- formation of CH$_3$C(CH$_2$)(CH$_3$)NH$_2$* and H* from (CH$_3$)$_3$CNH$_2$* on the Rh(111) slab with EtCp preadsorbed at a surface density of 1.9 nm⁻², 1.57 nm² cell: RPBE//rev-vdW-DF2 E$_{TS}$ − E$_{IS}$, with the adsorbed reactant as initial state 1.55 eV
- unmodified tantalum (110), ordered monolayer of the thiol C6H5F9S (R-SH → RS* + ½ H2, R = 1H,1H,2H,2H-perfluorohexyl), 3.72 molecules per nm², 2 per cell: rev-vdW-DF2 (remark: not checked against measurements) energy change per molecule on reaction of the gas with the uncoated surface (negative if energy is released) -3.18 eV, monolayer formation energy per unit area from the uncoated surface and the gas (negative if favourable) -11.9 eV/nm², work function of the bare surface 4.99 eV
- the gas-phase protolysis Hf(NH2)F3 + NH3 → Hf(NH2)2F2 + HF: collision-limit rate theory on ωB97M-V//ωB97X-D3(BJ) (remark: this method missed its lab check on rates; no saddle was found, and the real rate may be far lower) upper limit to log10 of the reaction efficiency k/k$_{coll}$ at 100 °C (high-pressure limit) -15.8, upper limit to log10 of the reaction efficiency k/k$_{coll}$ at 200 °C (high-pressure limit) -12.5, upper limit to log10 of the reaction efficiency k/k$_{coll}$ at 300 °C (high-pressure limit) -10.3, upper limit to log10 of the reaction efficiency k/k$_{coll}$ at 400 °C (high-pressure limit) -8.8
- Al(111) (clean), band of the bend of CH bonded to two C (the 6th highest in wavenumber of 6 such; 2 modes per cell) at the reacting site after the step RuCp2 → Ru(C5H5)* + C5H5*, 1.1 nm² cell: DFT (PBEsol) (remark: not checked against measurements; the product may have lower forms) IR band intensity per simulation cell (electric field along the surface normal) 36 km/mol
- aluminum nitride, Ru-on-Al substitution (Ru$_{Al}$), charge -2, spin 3/2, about C3v symmetry, nucleus: N with 3 Al at 1.81 to 1.82 Å and 1 Ru at 2.21 Å, 2.21 Å from the atom with the most spin, mean of 3 alike: r2SCAN on HSE06 geometries (remark: in a test radical the isotropic part was over 25% off the all-electron value) isotropic ¹⁴N hfcc 5.08 MHz, dipolar hyperfine coupling T of ¹⁴N (A∥ = A$_{iso}$ + 2T) 0.70 MHz
- SiC in P63mc, wurtzite structure, in shear on (0001) along [2-1-10], other stresses relaxed: RPBE true shear stress τ at γ = 1.4% 2.10 GPa, true shear stress τ at γ = 3.5% 5.22 GPa, true shear stress τ at γ = 7% 10.3 GPa, true shear stress τ at γ = 10.5% 15.1 GPa, true shear stress τ at γ = 14% 19.4 GPa, true shear stress τ at γ = 17.5% 23.3 GPa
- α-quartz SiO2(10-10) with 7.6 vicinal silanols per nm², after replacing 2.3 OH per nm² by Cl, reaction OH(surface) + 1/2 Cl2(g) → Cl(surface) + 1/2 O2(g) + 1/2 H2(g), 1.31 nm² cell: r2SCAN+rVV10 (remark: not checked against measurements) average reaction energy from zero to this coverage 1.98 eV
- cubic yttrium oxide in Ia$\bar{3}$, Sb-on-Y substitution (Sb$_{Y}$), charge +1, spin 1/2, on the Y site with 6 O at a mean 2.28 Å, about C3 symmetry, nucleus: Y with 6 O at 2.24 to 2.36 Å, 3.52 Å from the atom with the most spin, mean of 3 alike: r2SCAN on HSE06 geometries (remark: this charge is never the stable one; the isotropic part lacks core polarization) isotropic hyperfine constant a of yttrium-89 -1.29 MHz, anisotropic ⁸⁹Y hyperfine parameter b (A∥ = a + 2b) 0.09 MHz
- solid MgNb2(C2H6O)2(OEt)12 (C2H6O has SMILES CCO), molecular crystal, space group P-1, 1 formula unit per primitive cell, an ordered model of a disordered crystal: PBE0-D4//rev-vdW-DF2 (remark: the same calculation in rev-vdW-DF2 missed its lab check on differences between like compounds; melting and decomposition are ignored; this method overstates metal-organics' vapor pressures, on average over tenfold) common logarithm of the equilibrium vapor pressure in Pa at 25 °C -0.4, common logarithm of the equilibrium vapor pressure in Pa at 125 °C 5.4, common logarithm of the equilibrium vapor pressure in Pa at 175 °C 7.3, common logarithm of the equilibrium vapor pressure in Pa at 225 °C 8.8, sublimation temperature at 1 Torr vapor pressure 335 K
- IGZO in P2/m, Li-Li pair (Li$_{Zn}$–Li$_{Zn}$), Ga and Zn ordered in rows, charge -1, spin 1/2, about Cs symmetry, nucleus: Zn with 4 O at 1.96 to 2.03 Å, 4.11 Å from the atom with the most spin, mean of 2 alike: hybrid DFT (HSE06) (remark: the isotropic part lacks core polarization) ⁶⁷Zn HFC tensor eigenvalue of least magnitude -0.74 MHz, intermediate-magnitude principal value of the ⁶⁷Zn hyperfine tensor -1.20 MHz, ⁶⁷Zn HFC tensor eigenvalue of greatest magnitude -1.44 MHz
- Ga dangling-bond site backed by three N and substituted with Ge, near the interface of SiO$_2$ on the polar orientations of Al$_{0.25}$Ga$_{0.75}$N, 0.5 Å into the Al0.25Ga0.75N from interface 1, the metal face, (0001), of Al0.25Ga0.75N against SiO2: TASK (remark: one site in one model; shallow levels aren't counted; the defect moves or rebonds away from this site; includes a wider rearrangement of the stack; the carrier is trapped on other atoms nearby) stable charge state at the VBM of Al$_{0.25}$Ga$_{0.75}$N 2 e, stable charge state at the CBM of Al$_{0.25}$Ga$_{0.75}$N -1 e
- gallium phosphide, missing P atom (v$_{P}$), net spin 1 μB at charge +2 and 0 μB at charge +1: hybrid DFT (HSE06) (remark: one charge is never the lowest (negative U); other motions may carry the capture; from an extrapolated curve; such barriers missed their lab check, and real ones can be far lower) Marcus activation energy for electron capture by the defect in charge state +2 0.90 eV
- Al$_2$O$_3$ film on the As-terminated In$_{0.5}$Ga$_{0.5}$As(001) substrate, Al atom (bonded to 2 O at 1.78 to 1.82 Å, 1 F at 1.88 Å and 1 As at 2.45 Å; bonded to the added F; 1.1 Å into the amorphous Al2O3 from the interface) at an O vacancy with added F (charge +1; 0.9 Å into the amorphous Al2O3 from the interface) in a stack: HSE06 ΔSCF (remark: atoms' shifts narrowly missed their lab check; one small model of the interface; the alloy is an ordered stand-in; the frozen core made Al's shifts 12% off in test molecules) core-level shift (CLS) of Al 2p from its mean binding energy inside the pristine (defect-free) amorphous Al$_2$O$_3$ 0.37 eV
- rhombohedral lanthanum aluminate, Ni-on-Al substitution (Ni$_{Al}$), net spin 1 μB at charge 0 and 2 μB at charge -1: DD-r2SCAN + one-dimensional multiphonon theory with HSE06 coupling (remark: from an extrapolated curve; other routes probably dominate; such values missed their lab check badly, and real capture can be far faster) hole trapping cross-section at room temperature, direct multiphonon mechanism, trap charge -1 before capture 6.7e-16 cm²
- amorphous oxide with a metal composition of In:Ga:Zn = 1:1:2, O atom (bonded to 1 In, 1 Ga and 1 Zn; 2.86 Å from the defect) at an O vacancy holding one H (charge -1; as H on metal; the missing O was bonded to 1 In, 1 Ga and 2 Zn; nearest metals In at 2.0 Å, Zn at 2.0 Å, Zn at 2.1 Å, Ga at 2.2 Å and Zn at 3.4 Å): HSE06 on r2SCAN geometries (remark: such values missed their lab check; a learned potential made the glass; metals trap two of the electrons, and in HSE06 such forms are almost never as stable as charge +1) C_Q(¹⁷O) 5.42 MHz
- an O vacancy with added 2 F near the interface of amorphous Al2O3 on SnO(001), 2.7 Å into the SnO from interface 1: HISS (remark: one site in one model; its depth differs with its charge; not checked against measurements) −ΔE for the capture of 2 free F atoms, with q = 0 before and after capture 10.28 eV